DFT results

Q: What does DFT (r2SCAN) give for LaAlTiO5 (C2/m)?
A: The density is 5.61 g/cc, the formation energy ΔEcp relative to the most competing phases is 98 meV atom⁻¹ and the cohesive energy (E_coh) is 6.74 eV/atom.

Task: estimate the r2SCAN+rVV10 result for Pb2CdCl6 (Pmc21).
Answer: density 5.81 g/cc, formation energy ΔEcp relative to the most competing phases 68 meV atom⁻¹ and cohesive energy (E_coh) 3.10 eV/atom

Q: What does r2SCAN+rVV10 give for LiVF3 (Fddd)?
A: The density is 3.46 g/cc and the cohesive energy (E_coh) is 4.88 eV/atom.

Task: estimate the DFT (r2SCAN) result for BiHf2TaO8 (P2).
Answer: density 9.39 g/cc, formation energy ΔEcp relative to the most competing phases 55 meV atom⁻¹ and cohesive energy (E_coh) 6.87 eV/atom

Task: estimate the DFT (r2SCAN) result for ZrNi4In (F-43m).
Answer: density 9.06 g/cc, formation energy ΔEcp relative to the most competing phases -13 meV atom⁻¹, cohesive energy (E_coh) 4.83 eV/atom and total density of states (TDOS) at EF 0.79 per eV per atom

Q: What does r2SCAN+U give for Ba2MnFeO6 (C2)?
A: The density is 6.15 g/cc and the formation energy ΔEcp relative to the most competing phases is 28 meV atom⁻¹.

Q: What does DFT (r2SCAN) give for HfFe4As2 (P42/mnm)?
A: The density is 9.42 g/cc, the formation energy ΔEcp relative to the most competing phases is 91 meV atom⁻¹, the cohesive energy (E_coh) is 4.67 eV/atom and the total density of states (TDOS) at EF is 0.59 per eV per atom.

Task: estimate the r2SCAN+rVV10 result for tetragonal barium peroxide (I4/mmm).
Answer: density 5.74 g/cc, formation energy ΔEcp relative to the most competing phases -218 meV atom⁻¹ and cohesive energy (E_coh) 4.81 eV/atom
As measured, it has a density of 5.43 g/cm³ (tetragonal).

Q: What does DFT-PBE give for cubic Mn3Sb?
A: The density is 8.14 g/cc, the formation energy ΔEcp relative to the most competing phases is 122 meV atom⁻¹, the cohesive energy (E_coh) is 3.49 eV/atom and the total density of states (TDOS) at EF is 0.89 per eV per atom.

Task: estimate the DFT-PBE result for Ni2CoGa (I4/mmm).
Answer: density 8.84 g/cc, formation energy ΔEcp relative to the most competing phases 68 meV atom⁻¹, cohesive energy (E_coh) 4.48 eV/atom and total density of states (TDOS) at EF 0.61 per eV per atom

Task: estimate the DFT (r2SCAN) result for LuY3 (Pm-3m).
Answer: density 5.70 g/cc, cohesive energy (E_coh) 4.08 eV/atom and total density of states (TDOS) at EF 1.708 per eV per atom

Q: What does r2SCAN+rVV10 give for C1b MnNiSb?
A: The density is 7.75 g/cc, the cohesive energy (E_coh) is 4.10 eV/atom and the total density of states (TDOS) at EF is 0.284 per eV per atom.
Experimentally, it has a density of 7530 kg/m³ (C1_b half-Heusler).

Task: estimate the DFT (r2SCAN) result for Mn3Ni2PtAs3 (I-4m2).
Answer: density 8.24 g/cc, formation energy ΔEcp relative to the most competing phases 51 meV atom⁻¹, cohesive energy (E_coh) 4.14 eV/atom and total density of states (TDOS) at EF 0.30 per eV per atom

Q: What does DFT (r2SCAN) give for Zr2Cu5 (R-3m)?
A: The density is 7.90 g/cc, the cohesive energy (E_coh) is 4.50 eV/atom and the total density of states (TDOS) at EF is 1.063 per eV per atom.

Q: What does DFT-PBE give for TaIrBe (Pnma)?
A: The density is 14.97 g/cc, the formation energy ΔEcp relative to the most competing phases is 139 meV atom⁻¹, the cohesive energy (E_coh) is 6.83 eV/atom and the total density of states (TDOS) at EF is 0.51 per eV per atom.

Task: estimate the DFT (r2SCAN) result for Ti4O5 (I4/m).
Answer: density 5.00 g/cc, formation energy ΔEcp relative to the most competing phases 56 meV atom⁻¹, cohesive energy (E_coh) 6.61 eV/atom and total density of states (TDOS) at EF 0.39 per eV per atom